DFT results

With HSE, we obtain for the (010) surface of lithium azide (LiN3) in C2/m (11.5 Å film) a computed bandgap of 5.15 eV.
Calculations on the (100) facet of tetragonal V₂MoO₆ in P4₂/mnm, #136 (4.7 Å film) with HSE yield a computed bandgap of 0.61 eV.
Calculations on cubic Cu₄Sn₃Pb₅ in P4̄3m, #215 with PBEsol+D3 yield a computed bandgap of 0.00 eV.
Calculations on MgTa2S4 in Pnnm with revPBE0 yield a computed bandgap of 1.61 eV.
Calculations on trigonal Sr₃Bi₂ in P3̄m1, #164 with HSE yield a computed bandgap of 0.64 eV.
As measured, bulk CaCuO2 (P4/mmm) has a band gap of 1.5 eV. Calculations on the (110) facet of orthorhombic CaCuO₂ in Cmmm, #65 (8.1 Å film) with HISS yield a computed bandgap of 0.00 eV.
Calculations on the (101̄1) facet of rhombohedral Fe₅Al₂ in R3̄m, #166 (10.2 Å film) with HSE yield a computed bandgap of 0.00 eV.
With DFT-LDA, we obtain for tetragonal Mg₂La₂Bi₂O in I4/mmm, #139 a computed bandgap of 0.00 eV.
Calculations on the (001) facet of tetragonal CoNi₂ in I4₁/amd, #141 (10.3 Å film) with BEEF-vdW yield a computed bandgap of 0.00 eV.
With PBEsol+D3(BJ), we obtain for the (100) facet of tetragonal SrAu₂Zn₂ in I4/mmm, #139 (6.3 Å film) a computed bandgap of 0.00 eV.
Calculations on the (112̄0) facet of rhombohedral BaSrPBr in R3m, #160 (6.8 Å film) with HSE yield a computed bandgap of 1.25 eV.
Calculations on Ag2TeI4 in I4/m with HSE yield a computed bandgap of 2.38 eV.
Calculations on the (11-20) surface of La2CuSi in R3m (6.3 Å film) with HISS yield a computed bandgap of 0.00 eV.
With GGA-PBEsol, we obtain for the (100) facet of tetragonal CaPtCuGa₂ in P4/nmm, #129 (6.4 Å film) a computed bandgap of 0.00 eV.
Calculations on NiBi4 in P4/nbm with HSE yield a computed bandgap of 0.00 eV.
With HSE12s, we obtain for the (100) facet of tetragonal GdScGe in I4/mmm, #139 (6.3 Å film) a computed bandgap of 0.00 eV.